Simulation summary

At the GGA-PBEsol level, Fe5Sb4 (space group I4/m, No. 87) shows a second-order elastic constant C13 of 79.09 GPa, a second-order elastic constant C33 of 96.46 GPa, a second-order elastic constant C44 of 62.39 GPa, a largest on-site spin moment of 2.121 μB, a ν (Hill average) of 0.333 and an isotropic aggregate VP of 4.140 km/s.
At the MACE-MPA-0 (machine-learned potential) level, a neutral P vacancy in Cr6AlP (space group Pm-3) (32-atom cell, from the pure elements) shows a defect formation enthalpy ΔHf of 4.3 eV.
According to DFT-LDA, Ga substituting for C in Sr2CN2ClBr (space group Cm) (25% Ga) has a computed largest gap near EF of 3.161 eV and a computed energy gap between occupied and unoccupied states of 0.050 eV.
According to HISS, Ga substituting for B in YB (space group R-3m) (1 in 14) has a near-Fermi-level density of states (DOS, window half-width ≈ 0.4 eV) of 0.522 states/eV per atom.
At the GGA-PBEsol level, a neutral In vacancy (next to 3 Ag, 6 In, 1 Ni and 1 Pd) in PdNi2Ag3In9 (space group P3m1) (45-atom cell, from the pure elements) shows a defect formation enthalpy ΔHf of 1.2 eV.
At the r²SCAN+rVV10 level, GeI2Sr4Te (space group P2/m, No. 10) shows a computed largest gap near EF of 0.269 eV and a computed energy gap between occupied and unoccupied states of 0.269 eV.
At the r²SCAN level, F14Li3STl12 (space group P1, No. 1) shows a largest on-site spin moment of 0.346 μB.
At the HSE level, a neutral In-on-Sb antisite (site 4 of 4) in AlAs2In5Sb4 (space group Pmm2, No. 25) (supercell size: 24 atoms) shows a near-Fermi-level density of states (DOS, window half-width ≈ 0.4 eV) of 0.335 states/eV per atom.
At the OFR2 level, HfIr3Y2 (space group P4/mmm, No. 123) (remark: doubtful) shows a near-Fermi-level density of states (DOS, window half-width ≈ 0.4 eV) of 0.446 states/eV per atom.
According to r²SCAN+D3(BJ), a neutral O vacancy (site 1 of 5) in Zr2O (space group P312) (36-atom cell) has a near-Fermi-level density of states (DOS, window half-width ≈ 0.4 eV) of 0.397 states/eV per atom.
At the r²SCAN level, F5K2Mn (space group P4/mmm, No. 123) (remark: not the ground state) shows a formation energy from the elements of -3.0 eV per atom.
According to HSE, Al substituting for Si (site 1 of 3) in ZrTi2Pt3Si3 (space group P3m1) (1 in 12) has a computed largest gap near EF of 1.611 eV and a computed energy gap between occupied and unoccupied states of 0.000 eV.